Simulation summary

Calculations on the (10-10) surface of Mg4Pd2Ag3 (space group P-3m1) (15.6 Å film) with r²SCAN+D3(BJ)-ATM yield an electronic density of states near the Fermi level (within about 0.2 eV) of 0.361 states/eV per atom.
With r²SCAN+rVV10, we obtain for Ta₄Cr(1 0 0) (space group I4/m, tetragonal) (10.8 Å thick film) an electronic density of states near the Fermi level (within about 0.2 eV) of 1.052 states/eV per atom.
With mBEEF, we obtain for a 2D slab of nickel monotelluride (space group R3m, rhombohedral) (2-layer stack) an electronic density of states near the Fermi level (within about 0.2 eV) of 0.710 states/eV per atom.
With PBEsol, we obtain for the (010) surface of RuNi5 (space group Pmmn) (15.0 Å film) an electronic density of states near the Fermi level (within about 0.2 eV) of 1.755 states/eV per atom, a spin polarization around the Fermi energy of -9.40 % and a maximum local spin moment of 0.475 μB.